Computed values

Task: estimate the hybrid DFT (HSE06) result for O at the N position adjacent to C at the B position (O_N–C_B) in cubic BN (charge -1, spin 1/2, about Cs symmetry, nucleus: N with 4 B at 1.52 to 1.57 Å, 3.53 Å from the atom with the most spin, mean of 2 alike).
Answer: ¹⁴N isotropic hyperfine coupling constant 6.16 MHz, ¹⁴N anisotropic hyperfine constant b (A∥ = a + 2b) 0.47 MHz, ¹⁴N NQCC -0.39 MHz, quadrupole asymmetry parameter 0.15, spin density integrated over the atom's Voronoi cell 0.008 electrons and spin-up minus spin-down s occupation in the atom's PAW sphere 0.002 electrons

Task: estimate the hybrid DFT (HSE06) result for Re at the Al position (Re_Al) in wurtzite AlN (charge -1, spin 5/2, about C3v symmetry, nucleus: N with 3 Al at 1.85 Å and 1 Re at 2.09 Å, 2.09 Å from the atom with the most spin).
Answer: ¹⁴N isotropic hyperfine coupling constant -0.44 MHz, ¹⁴N anisotropic hyperfine constant b (A∥ = a + 2b) -0.65 MHz, ¹⁴N NQCC 0.84 MHz, quadrupole asymmetry parameter 0.00, spin density integrated over the atom's Voronoi cell 0.194 electrons and local p-channel spin population (PAW-sphere projection) 0.051 electrons

Task: estimate the r²SCAN on HSE06 geometries result for Re at the Ga position (Re_Ga) in wurtzite GaN (#186) (charge +2, spin 1, about C3v symmetry, nucleus: N with 4 Ga at 1.93 to 1.96 Å, 3.77 Å from the atom with the most spin, mean of 6 alike) (remark: in a test radical the isotropic part was over 25% off the all-electron value).
Answer: ¹⁴N isotropic hyperfine coupling constant 0.91 MHz and ¹⁴N anisotropic hyperfine constant b (A∥ = a + 2b) 0.14 MHz

Task: estimate the DD-PBE0 on HSE06 geometries result for N at the O position adjacent to Al at the Hf position (N_O–Al_Hf) in ferroelectric orthorhombic HfO2 (charge +1, spin 1/2, on the O site with 3 Hf at a mean 2.10 Å, about C1 symmetry, nucleus: N with 1 O at 1.41 Å, 1 Al at 1.93 Å and 1 Hf at 2.34 Å, part of the defect and with the most spin) (remark: the electron may be partly the host's own).
Answer: ¹⁴N isotropic hyperfine coupling constant 31.3 MHz, ¹⁴N anisotropic hyperfine constant b (A∥ = a + 2b) 42.0 MHz, ¹⁴N NQCC -6.70 MHz and spin density integrated over the atom's Voronoi cell 0.808 electrons

Q: What does DD-PBE0 on HSE06 geometries give for antisite O on the N sublattice adjacent to antisite N on the O sublattice (O_N–N_O) in sinoite (Si2N2O) (charge -1, spin 1/2, about C1 symmetry, nucleus: N with 3 Si at 1.72 to 1.75 Å, 1.75 Å from the atom with the most spin, the higher in isotropic coupling's size of 2 such) (remark: this charge is never the stable one)?
A: The ¹⁴N isotropic hyperfine coupling constant is 24.8 MHz, the ¹⁴N anisotropic hyperfine constant b (A∥ = a + 2b) is 3.20 MHz, the ¹⁴N NQCC is -2.16 MHz and the spin density integrated over the atom's Voronoi cell is 0.064 electrons.

Q: What does DD-PBE0 on HSE06 geometries give for N at the O position adjacent to Mg at the Hf position (N_O–Mg_Hf) in HfZrO4 (#7) (polar orthorhombic phase, Hf and Zr in alternate (001) planes, charge +2, spin 1/2, on the O site with 2 Hf and 1 Zr at a mean 2.11 Å, about C1 symmetry, nucleus: N with 2 O at 1.34 to 1.36 Å, 1 Mg at 2.30 Å and 1 Hf at 2.31 Å, part of the defect and with the most spin)?
A: The ¹⁴N isotropic hyperfine coupling constant is 32.7 MHz, the ¹⁴N anisotropic hyperfine constant b (A∥ = a + 2b) is 36.2 MHz, the ¹⁴N NQCC is 4.67 MHz and the spin density integrated over the atom's Voronoi cell is 0.589 electrons.

Q: What does PBEsol on HSE06 geometries give for N at the O position adjacent to B at the Si position (N_O–B_Si) in zircon-type HfSiO4 (charge -1, spin 1/2, about Cs symmetry, nucleus: N with 1 B at 1.55 Å and 2 Hf at 2.18 to 2.24 Å, part of the defect and with the most spin)?
A: The ¹⁴N isotropic hyperfine coupling constant is 18.2 MHz, the ¹⁴N anisotropic hyperfine constant b (A∥ = a + 2b) is 35.6 MHz, the ¹⁴N NQCC is 5.61 MHz and the spin density integrated over the atom's Voronoi cell is 0.804 electrons.

Q: What does r²SCAN on HSE06 geometries give for Pd at the Si position (Pd_Si) in beta-Si3N4 (#176) (charge +1, spin 1/2, about Cs symmetry, nucleus: N with 2 Si at 1.75 Å and 1 Pd at 1.98 Å, 1.98 Å from the atom with the most spin) (remark: in a test radical the isotropic part was over 25% off the all-electron value)?
A: The ¹⁴N isotropic hyperfine coupling constant is 7.22 MHz and the ¹⁴N anisotropic hyperfine constant b (A∥ = a + 2b) is 8.67 MHz.

Q: What does PBEsol on HSE06 geometries give for N on O's site next to a vacancy of Al in theta-Al2O3 (C2/m) (charge -1, spin 1/2, on the Al site with 4 O at a mean 1.77 Å and the O site with 3 Al at a mean 1.79 Å, about C1 symmetry, nucleus: N with 1 O at 1.35 Å and 2 Al at 1.89 to 2.02 Å, part of the defect and with the most spin) (remark: this charge is never the stable one)?
A: The ¹⁴N isotropic hyperfine coupling constant is 13.1 MHz, the ¹⁴N anisotropic hyperfine constant b (A∥ = a + 2b) is 27.7 MHz, the ¹⁴N NQCC is -5.46 MHz and the spin density integrated over the atom's Voronoi cell is 0.538 electrons.

Q: What does r²SCAN on HSE06 geometries give for Ga on Mg's site next to N on O's site in MgO (Fm-3m) (charge +1, spin 1/2, about C2v symmetry, nucleus: N with 1 Ga at 1.99 Å and 5 Mg at 2.17 to 2.22 Å, part of the defect and with the most spin) (remark: in a test radical the isotropic part was over 25% off the all-electron value)?
A: The ¹⁴N isotropic hyperfine coupling constant is 37.5 MHz and the ¹⁴N anisotropic hyperfine constant b (A∥ = a + 2b) is 35.5 MHz.